DFT (r2SCAN) predicts that MgNbNi6 (P4/mmm) has a total magnetic moment per atom of 0.06 μB per atom.